* an adlayer of CH3CH(CH2)CH3 on Al-terminated NiAl(100), 1.0 nm² cell: optB88-vdW//rev-vdW-DF2 (remark: not checked against measurements) mean formation energy per adsorbate (1.0 per nm², against CH4(g) and H2(g)) 1.40 eV, mean formation energy per adsorbate (2.0 per nm², against CH4(g) and H2(g)) 1.38 eV, mean formation energy per adsorbate (3.0 per nm², against CH4(g) and H2(g)) 1.35 eV, mean formation energy per adsorbate (4.0 per nm², against CH4(g) and H2(g)) 1.37 eV, mean formation energy per adsorbate (5.0 per nm², against CH4(g) and H2(g)) 1.72 eV
* adlayer of CH<sub>3</sub>O on the Al-terminated (110) surface of D0₂₃-type ZrAl<sub>3</sub>, 1.47 nm² cell: rev-vdW-DF2 (remark: not checked against measurements; the surface itself rearranges; may be far too high, as forms that rebuild the surface were set aside) mean formation energy per adsorbate (11.6 per nm², against CH4(g), H2O(g) and H2(g)) -0.06 eV, mean formation energy per adsorbate (12.9 per nm², against CH4(g), H2O(g) and H2(g)) 0.13 eV
* adlayer of CoCp on Co/Si-terminated CoSi2(110), 1.62 nm² cell: r²SCAN+rVV10//rev-vdW-DF2 (remark: not checked against measurements; a forced packing, past saturation) mean formation energy per adsorbate (4.9 per nm², against Co(s), CH4(g) and H2(g)) 6.39 eV
* NH on Rh(100), 1.16 nm² cell: rev-vdW-DF2 (remark: the surface itself rearranges; lies above a mixture of thinner and denser layers in rev-vdW-DF2) mean formation energy per adsorbate (10.3 per nm², against NH3(g) and H2(g)) 0.25 eV
* adlayer of Al(CH<sub>3</sub>) on Al/Cu-terminated η2-CuAl(001) (axes b < c < a), 1.23 nm² cell: optB88-vdW//rev-vdW-DF2 (remark: not checked against measurements; lies above a mixture of thinner and denser layers in rev-vdW-DF2) mean formation energy per adsorbate (4.1 per nm², against Al(s), CH4(g) and H2(g)) -0.08 eV
* an adlayer of atomic Ni on Al-terminated Ni2Al3(10-11), 1.21 nm² cell: r²SCAN+rVV10//rev-vdW-DF2 (remark: not checked against measurements; at best metastable in rev-vdW-DF2; may include the slab's own magnetism) mean formation energy per adsorbate (24.0 per nm², against Ni(s)) 0.11 eV
* adlayer of Me-amd on Al/Cu-terminated θ-CuAl2(101), 1.88 nm² cell, Me-amd: N,N'-dimethylacetamidinate: r²SCAN+rVV10//rev-vdW-DF2 (remark: not checked against measurements; the surface itself rearranges) mean formation energy per adsorbate (1.6 per nm², against CH4(g), NH3(g) and H2(g)) 3.42 eV, mean formation energy per adsorbate (3.7 per nm², against CH4(g), NH3(g) and H2(g)) 3.67 eV, mean formation energy per adsorbate (4.3 per nm², against CH4(g), NH3(g) and H2(g)) 3.85 eV
* an adlayer of NH on Ir(100), 1.19 nm² cell: optB88-vdW//rev-vdW-DF2 (remark: the surface itself rearranges; at best metastable in rev-vdW-DF2; a forced packing, past saturation) mean formation energy per adsorbate (14.3 per nm², against NH3(g) and H2(g)) 0.60 eV